Calculated properties

With DFT-HSE06, we obtain for a magnesium–hydrogen defect pair (Mg_{Ti}–H_{i}) in anatase titanium dioxide (charge 0, spin 1/2, about Cs symmetry, nucleus: Ti with 6 O at 1.84 to 2.06 Å, 2.06 Å from the atom with the most spin, the lower in isotropic coupling's size of 2 such) (remark: this charge is never the stable one) an isotropic hyperfine parameter a for ⁴⁷Ti of 3.35 MHz, a ⁴⁷Ti anisotropic hyperfine coupling b (A∥ = a + 2b) of -0.19 MHz, an e²qQ/h of ⁴⁷Ti of 17.1 MHz, a quadrupolar asymmetry parameter ηQ of 0.47, a Voronoi atomic spin population ρ of -0.022 electrons and a site-projected net spin of s character (PAW sphere) of -0.001 electrons.